First-principles data

PBEsol run on Ni2Al3 [P-3m1, #164], Va_Ni center (remark: the same calculation in r2SCAN missed its lab check on diffusion in compounds) finished: migration barrier (in the basal plane) = 2.41 eV, activation energy of diffusion, formation plus migration (in the basal plane, stoichiometric crystal at 300 °C) = 3.12 eV, migration barrier (along c) = 2.62 eV, activation energy of diffusion, formation plus migration (along c, stoichiometric crystal at 300 °C) = 3.34 eV
ωB97M-V/SMD//B3LYP-D4 run on Si–O bond cleavage in SiH(OSiH3)2–OSiH3 (HSQ cluster model) by HF in aqueous solution, with 3 extra explicit water molecules and 1 M etchant, via an associative route (remark: this method missed its lab check) finished: Gibbs energy of the reactant complex relative to the separated reactants (25 °C) = 39.6 kJ/mol, Gibbs energy of the first transition state relative to the separated reactants (Si-F forms and H transfer, 25 °C) = 59.9 kJ/mol, Gibbs energy of the first intermediate relative to the separated reactants (adduct, 25 °C) = 51.6 kJ/mol, Gibbs energy of the second intermediate relative to the separated reactants (adduct, 25 °C) = 45.3 kJ/mol, Gibbs energy of the third transition state relative to the separated reactants (Si-O breaks, 25 °C) = 46.3 kJ/mol, Gibbs energy of the product complex relative to the separated reactants (25 °C) = 26.1 kJ/mol
DD-PBE0 on HSE06 geometries run on InGaZnO4 (indium gallium zinc oxide) [P2/m, #10], nearest-neighbor F_i–Mg_Zn pair, Ga and Zn ordered in rows, charge 0, spin 1/2, about C1 symmetry, nucleus: Ga with 4 O at 1.81 to 1.86 Å, 1.81 Å from the atom with the most spin (remark: a lower, rearranged state exists) finished: quadrupole coupling eQVzz/h of ⁶⁹Ga = -12.2 MHz, net spin on the atom (in its Voronoi cell) = -0.009 electrons
r2SCAN run on amorphous InGaZnO_x (In/Ga/Zn molar ratio 1/1/4), O atom (bonded to 2 Ga and 1 Zn; 2.52 Å from the defect) at an O vacancy holding one H (charge +1; as H on metal; the missing O was bonded to 1 In, 1 Ga and 2 Zn; nearest metals Ga at 1.9 Å, Zn at 2.0 Å, In at 2.5 Å, Zn at 2.6 Å and Zn at 3.3 Å) (remark: not checked against measurements; a learned potential made the glass; without the cell's charged background, about 0.2 eV higher per unit of positive charge; with the core hole its sign may differ) finished: initial-state O 1s binding-energy shift (relative to its element's mean in the defect-free film) = 0.20 eV, initial-state O 1s binding-energy shift (relative to the same atom without the defect) = 0.19 eV
r2SCAN+rVV10 run on amorphous SiO2 of low density, one CH4 molecule, at one cell's bottleneck, in a ring of 8 Si and 8 O atoms, centred 2.62 Å from the nearest atom of the undisturbed glass, closest contact H to O 2.31 Å (remark: the glass is a bond-switching model) finished: length of the hop over the barrier = 5.4 Å, largest net move of an atom of the glass in the hop over the barrier = 0.1 Å, barrier of that single hop from its shallower side (at coarser settings) = 0.42 eV, barrier of that single hop from its deeper side (at coarser settings) = 0.44 eV
LAK on r2SCAN geometries run on amorphous gallium zinc oxide with an atomic Ga:Zn ratio of 2:1, O atom (bonded to 2 Ga and 1 Zn; 3.60 Å from the defect) at interstitial H (charge -1; as a hydroxyl; nearest metals Ga at 2.5 Å, Ga at 2.5 Å, Zn at 2.9 Å, Ga at 3.0 Å and Ga at 3.2 Å) (remark: such values missed their lab check; a learned potential made the glass; metals trap two of the electrons, and in HSE06 such forms are almost never as stable as charge +1; includes a lasting rearrangement of the glass) finished: quadrupole coupling C_Q of ¹⁷O = 4.47 MHz
PBE0-D3(BJ)//ωB97X-D3(BJ) run on the gas-phase dissociative ionization e⁻ + CrH → Cr⁺ + H + 2 e⁻ (remark: not checked against measurements) finished: thermochemical threshold energy at 0 K = 9.13 eV
binary-encounter-Bethe (BEB) theory on Hartree-Fock orbitals with an ωB97M-V threshold run on gaseous AsFBr, name: bromofluoroarsenic (remark: not checked against measurements) finished: total electron-impact ionization cross section at 70 eV = 8.08 Å², total electron-impact ionization cross section at 100 eV = 7.77 Å², total electron-impact ionization cross section at 200 eV = 6.09 Å², total electron-impact ionization cross section at 500 eV = 3.56 Å², total electron-impact ionization cross section at 1000 eV = 2.16 Å²
PBEsol ΔSCF on r2SCAN+rVV10 geometries run on bare Ir(111), surface Ir atom (bonded to H and 9 Ir, and to Si of the adsorbate; 0.2 Å above the adsorbate-free surface's top heavy atom) beside the adsorbed product of the step SiH2Cl* → SiH2* + Cl* (earlier: SiH2Cl2 dissociates at its bond to Cl), coverage 0.98 per nm² (remark: its lab check passed, but had no case like this; one H had left the Si atom beforehand, which the equation doesn't show; the product may have lower forms) finished: core-level Ir 4f7/2 binding energy (from the Fermi level, calibrated to one measured line) = 60.71 eV, core-level Ir 4f7/2 binding-energy shift (relative to the substrate's own line) = -0.10 eV
transition-state theory on optB88-vdW//r2SCAN+rVV10 run on bare tungsten(110), reaction MoF6 → MoF5* + F* at a full inhibitor layer of aniline (bound by aniline → C6H6N* + ½ H2; 2.0 per nm²), surface cell area 1.48 nm², p = 10 Pa (remark: not checked against measurements; an unconfirmed saddle; other bonds change too; with estimated vibrations) finished: log10 of the net rate per site in s⁻¹, ignoring competing reactions (250 °C) = 4.2, log10 of the net rate per site in s⁻¹, ignoring competing reactions (400 °C) = 4.1, log10 of the net rate per site in s⁻¹, ignoring competing reactions (550 °C) = 3.8
ωB97M-V//PBE0-D3(BJ) run on the gas-phase reaction Ag(acac) → Ag + acac, acac: acetylacetonato (remark: not checked against measurements) finished: bond dissociation enthalpy at 298 K = 245.4 kJ/mol, Gibbs energy of reaction at 298 K and 1 bar = 204 kJ/mol, Gibbs energy of reaction at 500 K and 1 bar = 174 kJ/mol, Gibbs energy of reaction at 700 K and 1 bar = 145 kJ/mol
PW6B95-D3(BJ)//ωB97X-D3(BJ) run on gas-phase reaction between SiH3N(CH3)2 and SiF2 yielding the insertion product CH3N(CH3)SiH2SiHF2 (remark: the same calculation in ωB97M-V missed its lab check on activation energies) finished: activation enthalpy at 298 K (from separated reactants, singlet path) = 55.2 kJ/mol
r2SCAN+rVV10 run on free-standing (011) slab of polar orthorhombic (Pca21) HfO2 with 8 cation layers, polar axis: c, adsorbed NH3: 3 per face, cell area: 37 Å² (remark: not checked against measurements; includes the effect of the field from its faces' net charge) finished: excess stress per face along the cell's 5.22 Å edge (positive if tensile) = -2.16 N/m, excess stress per face perpendicular to the cell's 5.22 Å edge (positive if tensile) = -1.20 N/m, magnitude of the shear excess stress per face along the cell's 5.22 Å edge = 0.12 N/m
LC-ωPBE-D3(BJ)/SMD//B3LYP-D4 run on the aqueous reaction H2O2 + SiF(OH)(SiH3)2 → H2O + SiF(OH)(SiH3)(OSiH3), undissociated molecules at 1 mol/L in pure water, no explicit solvent (remark: checked against only a few measurements) finished: Gibbs energy of reaction at 25 °C = -535.6 kJ/mol
optB88-vdW//PBE0-D3(BJ) run on the gas-phase reaction Al(CH3CH(CH2)CH3)2(Me-amd) → Al(CH3CH(CH2)CH3)(Me-amd)(CH2) + CH3CHCH3, Me-amd: N,N'-dimethylacetamidinate (remark: not checked against measurements) finished: reaction enthalpy at 298 K = 325.5 kJ/mol
PBEsol (partly with r2SCAN force constants) + T-matrix and Boltzmann transport run on zinc-blende Ge0.5Si0.5, Mg_Ge center, ordered structure, -2 charge state, defect concentration 1×10²⁰ cm⁻³, electron-phonon scattering neglected (remark: the same calculation in r2SCAN missed its lab check on dopants that give free carriers; the change in the bonds probably reaches beyond the atoms calculated; the real, disordered material conducts heat much less well) finished: reduction of the lattice thermal conductivity at 300 K = 59 %, added thermal resistivity at 300 K = 13 m K/kW
B3LYP-D4/C-PCM run on aqueous cleavage of the Hf-N bond of Hf(NH2)3-NHHf(NH2)3 (a cluster model of a nitrogen-rich nitride of Hf) by HF2⁻, 3 added explicit waters, c(etchant) = 1 mol/L, via initial addition of the new group to the metal (remark: this method missed its lab check; the metal has fewer neighbors than in many solids, so may react far more easily than its film; the metal may hold too few waters; ωB97M-V's barriers on metals are below measured ones; forms with a further bridge, which can be much lower, were left out) finished: Gibbs energy rise at 25 °C (between the two points that set ωB97M-V's barrier) = 47.5 kJ/mol
ωB97M-V//ωB97X-D3(BJ) run on SiF3⁺ + O dissociation pathway of isolated SiF3O⁺ (remark: not checked against measurements) finished: dissociation energy at 0 K = 1.39 eV
r2SCAN+rVV10//rev-vdW-DF2 run on cyclo[CCCH2CH2CCCH2CH]* + * → cyclo[CCCH2CHCCCHCH2]* + H* over Rh(211) (remark: not checked against measurements; the slab's lower magnetic state isn't used) finished: reaction energy (each species adsorbed separately) = -0.11 eV
transition-state theory with Eckart tunneling on ωB97M-V//ωB97X-D3(BJ) run on gas-phase abstraction Si(CH3)3(N(CH3)2) + H → Si(CH3)3(N(CH2)(CH3)) + H2 finished: log10 of the reaction probability per collision (100 °C, high-pressure limit) = -3.7, log10 of the reaction probability per collision (200 °C, high-pressure limit) = -3.4, log10 of the reaction probability per collision (300 °C, high-pressure limit) = -3.2, log10 of the reaction probability per collision (400 °C, high-pressure limit) = -3.0
rev-vdW-DF2 run on reaction cyclo[CCCHCHCH]* → CCHCHCHC* on Mo/Si-terminated tetragonal MoSi2(110) (remark: a much lower path may exist) finished: C-C distance in the transition state (breaking bond) = 1.95 Å, magnitude of the transition state's imaginary frequency (rigid slab) = 277 cm-1, net Bader charge on the adsorbate in the transition state = -1.58 e, zero-point correction to the forward barrier = -0.13 eV
r2SCAN+rVV10 run on m-ZrO2 (-101) slab in vacuum (P21/c, 12 cation layers), nothing adsorbed on either face (remark: not checked against measurements; the k-mesh can miss a band edge) finished: electron affinity (from the bulk band edge, mean of both faces) = 2.40 eV
optB88-vdW//rev-vdW-DF2 run on RuO(acac) adsorbed on Ru(0001), acac: acetylacetonate (remark: the same calculation in rev-vdW-DF2 missed its lab check) finished: formation energy (against Ru(s), CH4(g), H2O(g) and H2(g)) = 4.46 eV
r2SCAN+rVV10 run on Zr(NMe2)4 adsorbed on hydroxylated anatase TiO2(001), with 4.7 terminal OH per nm², molecularly adsorbed at 0.78 per nm² (remark: not checked against measurements; the real surface's reconstruction is left out; at best metastable, as a reacted form is lower in r2SCAN+rVV10) finished: adsorption energy (negative if bound) = -2.14 eV